{"formula": "LiAgPbMnCl₆", "sg": "R3", "xc": "HISS", "electron effective mass [m_e]": 1.07}
{"formula": "calcium nitride fluoride", "sg": "Fd-3m", "xc": "r2SCAN+D3(BJ)", "electron effective mass [m_e]": 0.50}
{"formula": "Ga₄NAs₂Sb", "sg": "Fmm2", "xc": "DFT-r2SCAN", "electron effective mass [m_e]": 0.05}
{"formula": "WMo₄Se₁₀", "sg": "Cm", "case": "sheet, 2-layer slab", "xc": "r2SCAN+D3(BJ)", "electron effective mass [m_e]": 0.50}